Formula  System  Method  Remark  ¹⁷O C_Q magnitude (mean of 9 sites) [MHz]  Lowest absolute value of C_Q(¹⁷O) across 9 sites [MHz]  Largest absolute ¹⁷O quadrupole coupling constant C_Q among 9 sites [MHz]  SD (1σ) of abs(C_Q) for ¹⁷O over 9 sites [MHz]
amorphous InGaZnO4 of low density (5.24 g/cm³)  O atom (of those within 4 Å) whose 1s level changes most at an O vacancy holding two H (charge 0)  HSE06 on r²SCAN geometries  such values missed their lab check; a learned potential made the glass; some sites include a lasting rearrangement of the glass  3.62  1.19  5.11  1.39